Simulation summary

## C15 ZrZn2 in Fd-3m, neutral Zr vacancy, 24-atom cell
AM05 results
remark: doubtful
electronic density of states near the Fermi level (within about 0.4 eV): 0.748 states/eV per atom

## MnP-type palladium monosilicide, point defect Al_Si, sublattice concentration 1/16
PBEsol results
electronic density of states near the Fermi level (within about 0.4 eV): 0.259 states/eV per atom

## Ti3NbC2 in No. 44, point defect V_Ti[0] (site 3 of 3), 24 atoms/cell
r2SCAN results
electronic density of states near the Fermi level (within about 0.4 eV): 0.575 states/eV per atom

## HfTa2C3 in P-3m1, neutral Ta vacancy, 24-atom cell
LDA results
electronic density of states near the Fermi level (within about 0.4 eV): 0.256 states/eV per atom

## SnSi5C3Ge3 in No. 156, point defect Al_Si (site 1 of 5), x_Al = 6.67%
GFN1-xTB (tight binding) results
electronic density of states near the Fermi level (within about 0.4 eV): 0.130 states/eV per atom

## Ti3Co3Ge2Si in P-62m, As substituting for Ge, 16.7% As
PBEsol results
electronic density of states near the Fermi level (within about 0.4 eV): 0.794 states/eV per atom

## LaIr3 in No. 12, point defect C_i[0], 36 atoms/cell
r2SCAN results
electronic density of states near the Fermi level (within about 0.4 eV): 0.763 states/eV per atom

## NbMoGe4 in No. 26, point defect V_Mo[0], 24 atoms/cell
rSCAN results
electronic density of states near the Fermi level (within about 0.4 eV): 0.401 states/eV per atom

## Pt2Ni6GeSi3 in No. 6
LDA results
remark: doubtful: the average over energy may be far from the value at the Fermi level itself, and can even change the other way
electronic density of states near the Fermi level (within about 0.4 eV): 0.378 states/eV per atom

## C15 HfFe2 in Fd-3m, Zn substituting for Fe, 1 in 16
r2SCAN results
electronic density of states near the Fermi level (within about 0.4 eV): 0.563 states/eV per atom
spin polarisation near the Fermi level: -14.81 %
net spin magnetisation per cell: 25.6 μ_B
largest on-site spin moment: 2.323 μ_B

## Au3CuSn4 in No. 10, point defect Ga_Au (site 1 of 3), x_Ga = 8.33%
r2SCAN results
remark: doubtful: the k-mesh, or the interpolation on it, may be too coarse
electronic density of states near the Fermi level (within about 0.4 eV): 0.340 states/eV per atom

## ordered Hf0.75Ti1.25N in No. 38
r2SCAN results
electronic density of states near the Fermi level (within about 0.4 eV): 0.437 states/eV per atom